Simulation summary

| Crystal | Functional | Shortest distance from Ta to another atom [Å] |
|---|---|---|
| M'-type yttrium tantalate | r2SCAN | 1.873 |